Computed values

clean m-HfO2(001), Cl atom (bonded to 2 Hf of the surface; Cl-surface Hf 2.54 to 2.76 Å) of reacted Si2Cl6 (split into Cl4Si2 (on O) and 2 × Cl (on Hf)), coverage 0.95 × 10¹⁴ cm⁻² by r2SCAN ΔSCF on r2SCAN+rVV10 geometries (remark: its lab check passed, but had no case like this; the surface is metastable, as it has a lower form; other products may be lower) => Cl 2p3/2 BE (vs. E_vac of the adsorbate-free surface, one-point calibration to experiment) 203.60 eV
bare Cu(111) slab, Cl atom (in Cl4W; bonded to W, and to 2 Cu of the surface) of the adsorbed product of the step WCl5 → WCl4* + Cl*, coverage 1.14 × 10¹⁴ cm⁻² by PBEsol ΔSCF on r2SCAN+rVV10 geometries (remark: its lab check passed, but had no case like this; may be in another magnetic state; the product may have lower forms) => Cl 2p3/2 binding energy (referenced to the Fermi level, calibrated to one measured line) 198.58 eV
low quartz SiO2(10-10) with 7.6 vicinal hydroxyls per nm², Cl atom (bonded to Al; accepting an H bond from O) of intact adsorbed AlMe2Cl, coverage 0.76 × 10¹⁴ cm⁻² by HSE06 ΔSCF on r2SCAN+rVV10 geometries (remark: its lab check passed, but had no case like this) => Cl 2p3/2 BE (vs. E_vac of the adsorbate-free surface, one-point calibration to experiment) 204.37 eV
bare C54-TiSi2(001), Cl atom (bonded to Ti of the surface; one of 3 alike) of reacted InCl3 (split into In (on Si) and 3 × Cl (on Ti)), coverage 0.64 per nm² by PBEsol ΔSCF on r2SCAN+rVV10 geometries (remark: its lab check passed, but had no case like this; the thin slab distorts; the surface is metastable, as it has a lower form; other products may be lower) => Cl 2p3/2 binding energy (referenced to the Fermi level, calibrated to one measured line) 198.41 eV
hydroxylated hexagonal (wurtzite) ZnO(10-10) with terminal OH at 3.0, bridging OH at 3.0 and H2O at 3.0 per nm², Cl atom (in ClH2Si; bonded to Si) of the adsorbed product of the step O-H* + SiH2Cl2 → O-SiH2Cl* + HCl, coverage 0.75 × 10¹⁴ cm⁻² by PBEsol ΔSCF on r2SCAN+rVV10 geometries (remark: its lab check passed, but had no case like this; the product may have lower forms) => Cl 2p3/2 BE (vs. E_vac of the adsorbate-free surface, one-point calibration to experiment) 204.40 eV
(010)-oriented β-Ga2O3 with a hydroxylated surface (terminal OH: 5.8 × 10¹⁴ cm⁻², bridging OH: 5.8 × 10¹⁴ cm⁻²), Cl atom (in Cl3Zr; bonded to Zr; accepting an H bond from O) of the adsorbed product of the step O-H* + ZrCl4 → O-ZrCl3* + HCl, coverage 0.73 × 10¹⁴ cm⁻² by PBEsol ΔSCF on r2SCAN+rVV10 geometries (remark: its lab check passed, but had no case like this; the product may have lower forms) => Cl 2p3/2 BE (vs. E_vac of the adsorbate-free surface, one-point calibration to experiment) 203.84 eV
pristine TiN (100) facet, Cl atom (in AlCl2; bonded to Al, and to Ti of the surface; one of 2 alike) of the adsorbed product of the step AlCl3 → AlCl2* + Cl*, coverage 0.86 × 10¹⁴ cm⁻² by PBEsol ΔSCF on r2SCAN+rVV10 geometries (remark: its lab check passed, but had no case like this; the product may have lower forms) => Cl 2p3/2 binding energy (referenced to the Fermi level, calibrated to one measured line) 199.42 eV
silicon (100) surface (2×1) whose dimers each carry one hydrogen atom and one NH2 group, with all the groups on the same side of the row, Cl atom (bonded to Si; one of 6 alike) of intact adsorbed Si2Cl6, coverage 0.85 × 10¹⁴ cm⁻² by HSE06 ΔSCF on r2SCAN+rVV10 geometries (remark: its lab check passed, but had no case like this) => Cl 2p3/2 BE (vs. E_vac of the adsorbate-free surface, one-point calibration to experiment) 203.50 eV
bare (0001) face of beta-Si3N4, Cl atom (bonded to Si of the surface; one of 2 alike) of reacted Cl2 (split into 2 × Cl (on Si)), coverage 0.67 × 10¹⁴ cm⁻² by r2SCAN ΔSCF on r2SCAN+rVV10 geometries (remark: its lab check passed, but had no case like this; the surface is metastable, as it has a lower form; other products may be lower) => Cl 2p3/2 BE (vs. E_vac of the adsorbate-free surface, one-point calibration to experiment) 204.59 eV
fluorinated monoclinic ZrO2(001), with 7.5 bridging F per nm², Cl atom (bonded to Zr of the surface) of reacted SiMe3Cl (split into C3H9Si (on O) and Cl (on Zr)), coverage 0.93 per nm² by HSE06 ΔSCF on r2SCAN+rVV10 geometries (remark: its lab check passed, but had no case like this; other products may be lower) => Cl 2p3/2 BE (vs. E_vac of the adsorbate-free surface, one-point calibration to experiment) 203.47 eV